- amorphous InGaZnO4 of low density (5.53 g/cm³), Zn atom (bonded to 4 O; 3.45 Å from the defect) at an O vacancy (charge 0; the missing O was bonded to 1 Ga and 3 Zn; nearest metals Zn at 1.7 Å, Ga at 1.8 Å, Zn at 2.2 Å, Zn at 3.3 Å and Zn at 3.5 Å): DFT (r2SCAN) (remark: such values missed their lab check; a learned potential made the glass; the sign means little, as η is near 1) quadrupole coupling C_Q of ⁶⁷Zn -25.5 MHz, field-gradient asymmetry η 0.99